DFT results

| Compound | Case | Method | new Al-C bond length in the product [Å] | new Al-H bond length in the product [Å] |
|---|---|---|---|---|
| 4H-SiC(000-1):H | reaction AlCH3(g) + H* → AlH(CH3)* (insertion in a surface bond) at a surface C atom, 0.98 nm² surface cell | r²SCAN+rVV10 | 1.94 | 1.59 |